Calculated properties

When CF2 adsorbed at the a-HfO2 surface with an F density of 6.7 per nm² (coverage 0.84 per nm², reacted: split into CF (on Hf and O) and F (on Hf), 1 C-F bond opened) is calculated with RPBE-D3//r2SCAN+rVV10 (remark: not checked against measurements; one small patch, and a learned potential made the glass; the surface is metastable, as it has a lower form; other products may be lower), the reactive adsorption energy from the gas (negative if exothermic) is -1.27 eV.
We ran r2SCAN on rescaled PBEsol geometries on a freestanding [110]-oriented nanowire, 0.66 nm in diameter, of CoAl (space group #221) (12 atoms/cell, cell formula Al6Co6, 300 K, I ∥ wire axis) (remark: not checked against measurements) and found that its ballistic conductance at E − EF = -0.2 eV is 3.31 G₀, its ballistic conductance at E − EF = -0.1 eV is 3.36 G₀, its ballistic conductance at E − EF = +0.1 eV is 1.54 G₀ and its ballistic conductance at E − EF = +0.2 eV is 1.15 G₀.
We ran a collision-limit estimate on PBE0-D3(BJ) on the gas-phase reaction GeCpMe3 → GeMe3 + Cp (remark: not checked against measurements) and found that its common logarithm of an upper bound on the high-pressure-limit rate constant in s⁻¹ at 200 °C is -9.7, its common logarithm of an upper bound on the high-pressure-limit rate constant in s⁻¹ at 300 °C is -4.6 and its common logarithm of an upper bound on the high-pressure-limit rate constant in s⁻¹ at 400 °C is -1.0.
We ran CCSD(T)//ωB97X-D3(BJ) on the gas-phase dissociative ionization e⁻ + BMe2(NSi2H6) → BMe(NSi2H6) + CH3⁺ + 2 e⁻ (remark: not checked against measurements) and found that its thermochemical threshold at 0 K is 14.12 eV.
When the reaction cyclo[C(CCH2)CCHCHCH]* → cyclo[C(C)CCHCHCH]* + CH2* on Ni/Si-terminated NiSi(111) is calculated with harmonic transition-state theory on optB88-vdW//rev-vdW-DF2 (remark: the same calculation in rev-vdW-DF2 missed its lab check on barriers; the surface itself rearranges; the barrier may be too low, as DFT didn't follow the whole path), the common logarithm of the rate constant of the back reaction in s⁻¹ per site, at 300 °C and unit coverages is 1.9.
When gas-phase CO⁺ formation via e⁻ + RuCl(CO)3 → RuCl(CO)2 + CO⁺ + 2e⁻ is calculated with PBE0-D3(BJ)//ωB97X-D3(BJ) (remark: not checked against measurements), the thermochemical threshold at 0 K is 15.25 eV.
When the reaction GaCH3(g) → GaCH3* (adsorption of a growth species) on clean Si(001)-2×1, with its top layer of As (cell area 2.36 nm²) is calculated with HSE06-D3(BJ)//r2SCAN+rVV10 (remark: not checked against measurements; a bond of the slab itself opens), the adsorption energy (negative if bound) is -2.37 eV.
We ran r²SCAN on an O atom (bonded to 1 Ga and 2 Zn at 1.89 to 1.96 Å) in a-InGaZnO4 model prepared by cooling at 270 K/ps (quenched, defect-free, sample ID 6) (remark: such values missed their lab check; a learned potential made the glass) and found that its C_Q (e²qQ/h) of ¹⁷O is 5.38 MHz and its η (EFG) is 0.73.
When one Ne atom on free-standing monolayer h-BN with a ten-atom hole (two fused rings) whose 8 rim atoms each carry one H (TS for traversing the defect, its two faces distinct once relaxed, one named upper by convention) is calculated with HSE06-D3(BJ) on r2SCAN+rVV10 geometries, the calculated gap between the highest occupied and lowest unoccupied states at Γ for a sheet supercell of 94 atoms is 5.63 eV.
We ran optB88-vdW//rev-vdW-DF2 on the CH3CH2C(C)O* + O* → CH3CHC(C)O* + OH* step on the (10-15) surface of Ru (remark: not checked against measurements) and found that its ΔE_rxn (species adsorbed separately) is 0.05 eV.
When a Cl atom (in Cl2HfO; bonded to Hf; accepting an H bond from O; one of 2 alike) of the adsorbed product of the step O-HfCl3* + O → O-HfOCl2* + Cl (earlier: HfCl4 binds at O-H and loses Cl as HCl) on α-cristobalite SiO2(101) with 4.9 single silanols per nm² (coverage 0.61 per nm²) is calculated with HSE06 ΔSCF on r2SCAN+rVV10 geometries (remark: its lab check passed, but had no case like this; the product may have lower forms), the chlorine 2p3/2 ionisation energy referred to the adsorbate-free surface's vacuum level after calibration against a single measured line is 205.09 eV.
We ran ωB97X-D3(BJ) on gaseous CaCl2⁻ (doublet, anion of: calcium dichloride) and found that its harmonic vibrational frequency of mode 1 of 3 (ascending order) is 77 cm-1, its harmonic vibrational frequency of mode 2 of 3 (ascending order) is 286 cm-1 and its harmonic vibrational frequency of mode 3 of 3 (ascending order) is 341 cm-1.
When gaseous Rh(hfac)(C2H4)2⁻ (doublet, anion of: bis(ethylene)(hexafluoroacetylacetonato)rhodium) is calculated with ωB97X-D3(BJ), the zero-point energy EZP is 4.775 eV.
When gaseous In(NEtMe) (name: (ethylmethylamido)indium) is calculated with ωB97M-V//ωB97X-D3(BJ) (remark: not checked against measurements), the adiabatic IP is 6.80 eV.
When an In atom (neighbours O at 2.04, 2.13, 2.22, 2.25 and 2.34 Å; nearest metal Zn at 3.11 Å; 4.52 Å from the defect) at an O vacancy (charge +1; the missing O was bonded to 2 In and 2 Zn; nearest metals Zn at 1.8 Å, Zn at 1.9 Å, In at 2.0 Å, In at 2.4 Å and Ga at 3.7 Å) in amorphous In-Ga-Zn oxide (In:Ga:Zn = 2:1:1) is calculated with LAK on r2SCAN geometries (remark: not checked against measurements; a learned potential made the glass; it may ionize in a larger cell; the isotropic part lacks core polarization; this form is never the stable one in HSE06), the ¹¹⁵In isotropic hyperfine coupling constant is 281 MHz, the principal value of A(¹¹⁵In) with the smallest magnitude is 275 MHz, the intermediate-magnitude principal value of the ¹¹⁵In hyperfine tensor is 276 MHz and the ¹¹⁵In hyperfine coupling tensor principal component (largest in magnitude) is 292 MHz.
When W on Al's site in wurtzite AlN (space group P63mc) is calculated with r2SCAN with HSE06 band edges (remark: spin-orbit coupling matters here, and is left out; less sure for a partly filled d or f shell; the host's gap may be too narrow), the (2+/+) CTL above the VBM is 2.33 eV, the (2+/+) CTL below the CBM is 3.27 eV, the (+/0) CTL above the VBM is 4.18 eV, the (+/0) CTL below the CBM is 1.41 eV, the (0/−) CTL above the VBM is 4.70 eV and the (0/−) CTL below the CBM is 0.90 eV.